Computed values

When an N atom (bonded to 2 C and Zr) of intact adsorbed Zr(NEtMe)4 on bare MgO (100) substrate (adsorbed at an areal density of 0.71/nm²) is calculated with PBEsol ΔSCF on r²SCAN+rVV10 geometries (remark: not checked against measurements), the N 1s binding energy shift relative to N bonded to 2 C and Zr in gas-phase TEMAZ is -0.90 eV.
We ran rev-vdW-DF2 on the reaction NiCp(NO)* → Ni(Cp)* + NO* on Ni/Si-terminated NiSi(010) (axes b < a < c) (remark: this method puts whole depositions too far uphill) and found that its reaction energy with each species adsorbed separately is -0.76 eV.
When MoCl5 adsorbed on dried amorphous SiO2, with strained, exposed Si and 1.4 free OH per nm² (1.45 nm² cell) is calculated with transition-state theory on r²SCAN+rVV10 (remark: not checked against measurements; one patch of a glass that a learned potential made; the slab has a lower form), the Arrhenius parameter E$_a$ of molecular desorption at 250 °C is 0.85 eV, the log10(A$_{des}$ / s⁻¹) for molecular desorption at 250 °C is 18.2, the log10[k$_{des}$,mol (s⁻¹)] at 150 °C is 8.1, the log10[k$_{des}$,mol (s⁻¹)] at 250 °C is 10.0, the log10[k$_{des}$,mol (s⁻¹)] at 350 °C is 11.3 and the log10[k$_{des}$,mol (s⁻¹)] at 450 °C is 12.2.
When the gas-phase dissociative electron attachment e⁻ + C3H6 → CH3CHCH⁻ + H (parent molecule: propene) is calculated with PBE0-D3(BJ)//ωB97X-D3(BJ) (remark: not checked against measurements), the thermodynamic threshold energy at 0 K is 3.99 eV.